Simulation summary

According to PET-OMat-S+D3(BJ) (machine-learned potential), Ca3SeO6 [No. 148] (remark: without LO-TO splitting) has a top optical phonon of 714 cm⁻¹.